With HSE06, we obtain for trirutile lithium hexafluorotitanate a computed least direct gap of 6.79 eV.
Calculations on orthorhombic IrW in #62 with r2SCAN yield a formation energy of -0.22 eV per atom.
With r2SCAN, we obtain for triclinic Ti2Cu2O5 in #2 a density of 4.67 g/cm³, an energy above competing phases of 37 meV/atom and a cohesive energy of 5.84 eV/atom.
Calculations on monoclinic In7Ge3 in #10 with r2SCAN yield a density of 6.57 g/cm³, a cohesive energy of 2.82 eV/atom and a states at Fermi level of 0.32 per eV per atom.
With r2SCAN+U, we obtain for WO2 in P21/c a formation energy of -1.84 eV per atom. Experimentally, WO2 (P21/c) has a formation enthalpy of -562.8 kJ/mol.
Calculations on tetragonal SrTeF6 in #82 with r2SCAN yield a formation energy of -2.96 eV per atom.
Calculations on tetragonal Pd4CaSi2 in #136 with r2SCAN yield a shear modulus of 47 GPa and a Young's modulus of 127 GPa.
With r2SCAN+rVV10, we obtain for monoclinic MoSiO5 in #4 a density of 3.79 g/cm³, an energy above competing phases of 17 meV/atom and a cohesive energy of 6.07 eV/atom.